Formula, Space group, System, Functional, Result
Hf₂PtSe₃STe₂, "Cm, monoclinic", (001)-plane biaxial strain: +3%, SevenNet-l3i5+D3(BJ) (machine-learned potential), minimum optical phonon frequency ω_min at the Γ point (imaginary modes negative) 38.57 1/cm
Cs₂Li₂OIBr, "I4mm, tetragonal", -, GGA-PBEsol, minimum optical phonon frequency ω_min at the Γ point (imaginary modes negative) -277.6 1/cm; mean electronic dielectric constant ε_∞ 3.701; n_∞ (orientational average) 1.924; refractive index difference n_e − n_o 0.112
AuMnO2, C2/m, on the lattice of AgMnO2, GGA-PBEsol, minimum optical phonon frequency ω_min at the Γ point (imaginary modes negative) 98.10 1/cm
palladium aluminum fluoride (PdAl₂F₆), "Fm-3m, cubic", keeping the PdTl₂F₆ lattice, GGA-PBEsol, minimum optical phonon frequency ω_min at the Γ point (imaginary modes negative) -106.1 1/cm; refractive index difference n_e − n_o 0.000
ordered AgGaS₁.₅Te₀.₅, "C2, monoclinic", (001)-plane biaxial strain: +3%, HSE, minimum optical phonon frequency ω_min at the Γ point (imaginary modes negative) 36.34 1/cm
V₅Ru intermetallic, "Cmmm, orthorhombic", -, MACE-MPA-0 (machine-learned potential), minimum optical phonon frequency ω_min at the Γ point (imaginary modes negative) 186.2 1/cm
gallium aluminum bismuth antimonide (GaAlBiSb), "Cc, monoclinic", -, SOGGA, minimum optical phonon frequency ω_min at the Γ point (imaginary modes negative) 37.53 1/cm
thallium niobium oxide (Tl₃NbO₄), "Imm2, orthorhombic", P = 6 GPa, GGA-PBEsol, minimum optical phonon frequency ω_min at the Γ point (imaginary modes negative) 23.89 1/cm; mean electronic dielectric constant ε_∞ 6.637; n_∞ (orientational average) 2.576
calcium niobium oxide (Ca₂Nb₂O₇), "Cmc2₁, orthorhombic", keeping the Sr₂Nb₂O₇ lattice, HSE, minimum optical phonon frequency ω_min at the Γ point (imaginary modes negative) -39.45 1/cm
Hg5Zn2Te7, I-4m2, -, GGA-PBEsol, minimum optical phonon frequency ω_min at the Γ point (imaginary modes negative) 18.31 1/cm; direction-averaged lattice contribution to the thermal conductivity at 300 K 1.630 W/(m K); lattice contribution to the thermal conductivity normal to the c axis at 300 K 1.850 W/(m K); direction-averaged lattice contribution to the thermal conductivity at 300 K with every element isotopically pure 1.639 W/(m K)
CsBrF₂, "R-3m, rhombohedral", (0001)-plane biaxial strain: -0.75%, r²SCAN, minimum optical phonon frequency ω_min at the Γ point (imaginary modes negative) 76.31 1/cm; mean electronic dielectric constant ε_∞ 2.608; n_∞ (orientational average) 1.615; refractive index difference n_e − n_o 0.224
Ta₂Mo₃ intermetallic, "R-3m, rhombohedral", keeping the V₂Mo₃ lattice, r²SCAN, minimum optical phonon frequency ω_min at the Γ point (imaginary modes negative) 185.0 1/cm
LiSrIrH6, F-43m, -, r²SCAN, minimum optical phonon frequency ω_min at the Γ point (imaginary modes negative) 89.42 1/cm; mean electronic dielectric constant ε_∞ 3.649; n_∞ (orientational average) 1.910; refractive index difference n_e − n_o 0.000
MoSiB4, P6/mmm, -, GGA-PBEsol, minimum optical phonon frequency ω_min at the Γ point (imaginary modes negative) -151.5 1/cm
CsCuAlF6, C2, -, r²SCAN, minimum optical phonon frequency ω_min at the Γ point (imaginary modes negative) 57.42 1/cm
Hf₂FeCoAl₈ intermetallic, "I4/mmm, tetragonal", -, PET-OMat-S (machine-learned potential), minimum optical phonon frequency ω_min at the Γ point (imaginary modes negative) 111.7 1/cm
Ti₃Mo₂Pd intermetallic, "P4/mmm, tetragonal", -, PET-MAD-S 1.6 (machine-learned potential), minimum optical phonon frequency ω_min at the Γ point (imaginary modes negative) 91.70 1/cm
GeTe2, P41212, -, PET-MAD-S 1.6 (machine-learned potential), minimum optical phonon frequency ω_min at the Γ point (imaginary modes negative) 22.07 1/cm
B₃Al₂As₄Sb, "R3m, rhombohedral", -, PET-OMat-S (machine-learned potential), minimum optical phonon frequency ω_min at the Γ point (imaginary modes negative) 54.36 1/cm
Ba2In2O5, P21/c, on the lattice of Ba2Bi2O5, r²SCAN, minimum optical phonon frequency ω_min at the Γ point (imaginary modes negative) -108.6 1/cm
rubidium scandium chloride (Rb₂ScCl₅), "P4/mmm, tetragonal", -, WC, minimum optical phonon frequency ω_min at the Γ point (imaginary modes negative) 32.80 1/cm
hexagonal La₂O₃, "P-3m1, trigonal", +3.6% shear deformation between [0001] and [11-20], GGA-PBEsol, minimum optical phonon frequency ω_min at the Γ point (imaginary modes negative) 103.3 1/cm; direction-averaged lattice contribution to the thermal conductivity at 300 K 3.508 W/(m K); lattice contribution to the thermal conductivity normal to the c axis at 300 K 3.639 W/(m K); lattice thermal conductivity in the c direction at 300 K 3.246 W/(m K); direction-averaged lattice contribution to the thermal conductivity at 300 K with every element isotopically pure 3.509 W/(m K)
NiSn intermetallic, "P6₃/mmc, hexagonal", -, GGA-PBEsol, minimum optical phonon frequency ω_min at the Γ point (imaginary modes negative) 138.4 1/cm
SrPbSb₂O₄Cl₂, "Amm2, orthorhombic", -, HSE, minimum optical phonon frequency ω_min at the Γ point (imaginary modes negative) 69.98 1/cm